Computed values

With r2SCAN meta-GGA, we obtain for ZrNb2Si (Cmcm, orthorhombic) a Zr 4d partial density of states at the Fermi level per eV per Zr atom of 0.74, a Nb 4d partial density of states at the Fermi level per eV per Nb atom of 0.91 and a Si 3p partial density of states at the Fermi level per eV per Si atom of 0.19.

With r2SCAN meta-GGA, we obtain for vanadium metal (V) (P63/mmc, hexagonal) a V 3d partial density of states at the Fermi level per eV per V atom of 0.50.

Calculations on Ti5NbZn2 (I4/mmm, tetragonal) with r2SCAN meta-GGA yield a Ti 3d partial density of states at the Fermi level per eV per Ti atom of 1.22, a Nb 4d partial density of states at the Fermi level per eV per Nb atom of 0.86 and a Zn 3d partial density of states at the Fermi level per eV per Zn atom of 0.024.

With r2SCAN meta-GGA, we obtain for Ag4AuBi (Pmma, orthorhombic) an Ag 4d partial density of states at the Fermi level per eV per Ag atom of 0.038, an Au 5d partial density of states at the Fermi level per eV per Au atom of 0.060, a Bi 6s partial density of states at the Fermi level per eV per Bi atom of 0.026 and a Bi 6p partial density of states at the Fermi level per eV per Bi atom of 0.55.

With r2SCAN meta-GGA, we obtain for Sc3HfIr12 (P4/mmm, tetragonal) a Sc 3d partial density of states at the Fermi level per eV per Sc atom of 0.60, a Hf 5d partial density of states at the Fermi level per eV per Hf atom of 0.52 and an Ir 5d partial density of states at the Fermi level per eV per Ir atom of 0.96.

Calculations on Sr2Pt4Al3Si (P-4m2, tetragonal) with r2SCAN meta-GGA yield a Sr 4d partial density of states at the Fermi level per eV per Sr atom of 0.45, a Pt 5d partial density of states at the Fermi level per eV per Pt atom of 0.29, an Al 3p partial density of states at the Fermi level per eV per Al atom of 0.41 and a Si 3p partial density of states at the Fermi level per eV per Si atom of 0.60.

With r2SCAN meta-GGA, we obtain for MgIr6P4 (P-6m2, hexagonal) an Ir 5d partial density of states at the Fermi level per eV per Ir atom of 0.58 and a P 3p partial density of states at the Fermi level per eV per P atom of 0.20.

With r2SCAN meta-GGA, we obtain for Zr4Bi3 (I-43d) a Zr 4d partial density of states at the Fermi level per eV per Zr atom of 1.09, a Bi 6s partial density of states at the Fermi level per eV per Bi atom of 0.019 and a Bi 6p partial density of states at the Fermi level per eV per Bi atom of 0.15.

With r2SCAN meta-GGA, we obtain for TaNbGe (Pnma) a Ta 5d partial density of states at the Fermi level per eV per Ta atom of 0.33, a Nb 4d partial density of states at the Fermi level per eV per Nb atom of 0.56, a Ge 4s partial density of states at the Fermi level per eV per Ge atom of 0.006 and a Ge 4p partial density of states at the Fermi level per eV per Ge atom of 0.066.

With r2SCAN meta-GGA, we obtain for Ni2PtSi (Fmmm) a Ni 3d partial density of states at the Fermi level per eV per Ni atom of 0.42, a Pt 5d partial density of states at the Fermi level per eV per Pt atom of 0.20 and a Si 3p partial density of states at the Fermi level per eV per Si atom of 0.064.

With r2SCAN meta-GGA, we obtain for Zn4GaAl7 (P-3m1, trigonal) a Zn 3d partial density of states at the Fermi level per eV per Zn atom of 0.014, a Ga 4s partial density of states at the Fermi level per eV per Ga atom of 0.13, a Ga 4p partial density of states at the Fermi level per eV per Ga atom of 0.25 and an Al 3p partial density of states at the Fermi level per eV per Al atom of 0.26.

With r2SCAN meta-GGA, we obtain for La2MnPt4Si3 (P-4m2, tetragonal) a La 5d partial density of states at the Fermi level per eV per La atom of 0.60, a La 4f partial density of states at the Fermi level per eV per La atom of 0.068, a Mn 3d partial density of states at the Fermi level per eV per Mn atom of 0.34, a Pt 5d partial density of states at the Fermi level per eV per Pt atom of 0.26 and a Si 3p partial density of states at the Fermi level per eV per Si atom of 0.32.

Calculations on Sr2Pt3Al9 (Cmcm) with r2SCAN meta-GGA yield a Sr 4d partial density of states at the Fermi level per eV per Sr atom of 0.30, a Pt 5d partial density of states at the Fermi level per eV per Pt atom of 0.072 and an Al 3p partial density of states at the Fermi level per eV per Al atom of 0.12.

Calculations on Hf2GaSi (P21/m, monoclinic) with r2SCAN meta-GGA yield a Hf 5d partial density of states at the Fermi level per eV per Hf atom of 0.63, a Ga 4s partial density of states at the Fermi level per eV per Ga atom of 0.006, a Ga 4p partial density of states at the Fermi level per eV per Ga atom of 0.095 and a Si 3p partial density of states at the Fermi level per eV per Si atom of 0.066.

Calculations on Ti3Cu4Ga4 (Immm, orthorhombic) with r2SCAN meta-GGA yield a Ti 3d partial density of states at the Fermi level per eV per Ti atom of 1.08, a Cu 3d partial density of states at the Fermi level per eV per Cu atom of 0.12, a Ga 4s partial density of states at the Fermi level per eV per Ga atom of 0.016 and a Ga 4p partial density of states at the Fermi level per eV per Ga atom of 0.19.

With r2SCAN meta-GGA, we obtain for Ni4AuAl5 (P4/mmm) a Ni 3d partial density of states at the Fermi level per eV per Ni atom of 0.41, an Au 5d partial density of states at the Fermi level per eV per Au atom of 0.067 and an Al 3p partial density of states at the Fermi level per eV per Al atom of 0.22.